First-principles data

- rearranged form of bare monoclinic HfO2(001), then modified (O replaced by 2 Cl: 5.7 per nm²), recoil ejection of HfCl2 from the surface, kick along the outward normal to the group HfCl2 as a whole, which has 1 Hf-O and 2 Hf-Cl bonds to the surface and whose Hf lies 1.98 Å below the highest atom, 1.06 nm² cell at 0 K: HSE06 on r2SCAN geometries (remark: not checked against measurements; may be of another electronic state than r2SCAN's) frozen-atom removal energy (to take neutral HfCl2 far away with every atom frozen) 11.58 eV
- (110)-oriented aluminum with 8.9 × 10¹⁴ oxygen atoms/cm² added to its bare surface, recoil ejection of Al from the surface, kick along the outward normal to the Al atom, which has 2 Al-Al and 4 Al-O bonds to the surface and lies 0.49 Å below the highest atom, 0.90 nm² cell at 0 K: r2SCAN+rVV10 on r2SCAN geometries (remark: the same calculation in r2SCAN missed its lab check on differences between elements' cohesive energies) frozen-atom removal energy (to take neutral Al far away with every atom frozen) 13.38 eV